Calculated properties

La substituting for Hf at the (101) twin boundary in monoclinic HfO2, substituting for Hf 1.6 Å from the boundary plane, charge -1, one solute atom per 0.82 nm² | DFT (r2SCAN) (remark: not checked against measurements; no finite-size charge correction) | solute binding energy relative to a substitutional site in bulk HfO$_2$, negative if bound: -0.65 eV